Task: estimate the PBEsol result for the point defect Sc_Hf in C15 HfZn2 [Fd-3m] (substitution level 1/8).
Answer: substitution energy -0.24 eV

Task: estimate the r2SCAN+rVV10 result for the point defect Cl_O (6-fold site) in rhombohedral BST50 [R3m] (substitution level 1/18).
Answer: substitution energy 3.22 eV

Q: What does PBE give for the point defect Mo_Ta in trigonal tantalum disilicide [P3112] (substitution level 1/9) (remark: doubtful: it includes the strain energy of another functional's geometry)?
A: The substitution energy is 0.17 eV.

Task: estimate the PBE result for the point defect Zr_Hf (3-fold site) in rhombohedral hafnium carbide Hf8C5 [R-3m] (substitution level 1/16).
Answer: substitution energy 0.02 eV

Q: What does r2SCAN+D3(BJ) give for Bi substituting for Si in willemite-II Si3N4 [I-43d] (1 in 12) (remark: doubtful: it includes the strain energy of another functional's geometry)?
A: The substitution energy is 7.34 eV.

Q: What does PBEsol give for the point defect Fe_Ti in cubic barium zirconium titanium oxide Ba2ZrTiO6 [Fm-3m] (substitution level 1/4)?
A: The substitution energy is 6.51 eV.

Task: estimate the PBE result for Mn substituting for Cu in CuGaSiO4 [Cc] (1 in 6).
Answer: substitution energy -1.09 eV

Task: estimate the r2SCAN+rVV10 result for the point defect Zn_Ga in orthorhombic InGaAsSb [Pmm2] (substitution level 1/8) (remark: doubtful).
Answer: substitution energy 0.38 eV

Q: What does PET-MAD-S 1.6 (machine-learned potential) give for the point defect Ag_V in B2 MnV (substitution level 1/16)?
A: The substitution energy is 2.75 eV.

Task: estimate the PBE result for the point defect Ge_P in tetragonal In4NP2Sb [P-4m2] (substitution level 1/8).
Answer: substitution energy 0.85 eV

Task: estimate the PET-OMat-S (machine-learned potential) result for Mn substituting for Si (site 2 of 2) in Ge3Si [P3m1] (1 in 8).
Answer: substitution energy 1.66 eV

Task: estimate the PET-OMAD-S (machine-learned potential) result for the point defect Hg_In in cubic molybdenum indium arsenide Mo6InAs [Pm-3] (substitution level 1/4).
Answer: substitution energy 0.51 eV

Task: estimate the SevenNet-l3i5 (machine-learned potential) result for As substituting for Te in wurtzite ZnTe [P63mc] (1 in 18).
Answer: substitution energy 0.83 eV

Q: What does PBEsol give for the point defect Zn_Cu in monoclinic copper indium oxide [C2/m] (biaxial ε_∥ = +0.75% on (11-20), doping level 1/9)?
A: The substitution energy is -0.39 eV.

Task: estimate the PET-OMAD-S (machine-learned potential) result for the point defect Cl_S (site 1 of 4) in orthorhombic ordered Ta0.75Nb0.25S2 [Pmm2] (substitution level 1/16) (remark: doubtful: it includes the strain energy of another functional's geometry).
Answer: substitution energy -0.70 eV

Q: What does r2SCAN give for the point defect B_Si (site 4 of 5) in monoclinic SnSi5Ge6 [Pm] (substitution level 1/10)?
A: The substitution energy is 1.02 eV.

Task: estimate the r2SCAN result for the point defect Hf_Ti in hexagonal zirconium titanium silicide Zr3Ti2Si3 [P63/mcm] (substitution level 1/8).
Answer: substitution energy 0.22 eV

Q: What does r2SCAN+D3(BJ)-ATM give for the point defect Al_Ge in monoclinic Ta2W2GeSi7 [Cm] (substitution level 1/4) (remark: doubtful: it includes the strain energy of another functional's geometry)?
A: The substitution energy is -0.07 eV.

Task: estimate the r2SCAN result for the point defect Sc_Th in orthorhombic barium thorium bromide BaThBr6 [Pmma] (substitution level 1/4) (remark: doubtful: it includes the strain energy of another functional's geometry).
Answer: substitution energy 3.86 eV

Task: estimate the PBEsol result for S substituting for Cl (next to 2 K and 4 Rb) in K2RbCl3 [I4/mmm] (1 in 15).
Answer: substitution energy 3.58 eV

Task: estimate the r2SCAN+D4 result for C substituting for N (site 2 of 6) in In2Ga3AlN6 [P3m1] (1 in 18).
Answer: substitution energy 3.94 eV

Q: What does SevenNet-0 (machine-learned potential) give for Ge substituting for Si (12-fold site) in TiSi2 [C2/c] (1 in 20)?
A: The substitution energy is 0.33 eV.

Q: What does r2SCAN give for the point defect Zn_Si in orthorhombic palladium monosilicide (substitution level 1/16) (remark: doubtful: it includes the strain energy of another functional's geometry)?
A: The substitution energy is -0.39 eV.

Task: estimate the PBE result for Li substituting for Mg (site 2 of 2) in Mg4ZnO5 [R-3m] (1 in 16).
Answer: substitution energy 3.02 eV